Computed values

formula	space group	theory	rms displacement u_rms of Ti along [100] at T = 298 K [angstrom]	root-mean-square displacement of titanium atoms along b at 298 K [angstrom]	Ti c-axis RMS displacement at 298 K [angstrom]	rms displacement u_rms of Fe along [100] at T = 298 K [angstrom]	root-mean-square displacement of iron atoms along b at 298 K [angstrom]	Fe c-axis RMS displacement at 298 K [angstrom]
orthorhombic TiFeP	Pnma, #62	DFT (r2SCAN)	0.061	0.064	0.062	0.062	0.078	0.060